DFT results

1. HfS2 (P-3m1) with 4.17% Nb substitution for Hf (6.2×10²⁰ cm⁻³), bulk layered crystal, periodic array of neutral dopants, at the undoped r2SCAN+rVV10 lattice, site symmetry 2/m, no spin-orbit coupling: TASK on r2SCAN+rVV10 geometries (remark: not checked against measurements; another form is close in energy, and other methods may prefer it) first moment of the minority-spin Nb d-derived conduction-band level, measured from the VBM 2.06 eV, lower band edge of the minority-spin Nb d states inside the conduction band, above EV 1.81 eV, minority-spin Nb d CB-resonance top, E − E_VBM 2.65 eV, occupied fraction of the Nb d-derived minority-spin level inside the conduction band 0.0 %, minority-spin Nb d conduction-band level weight on Nb 41 %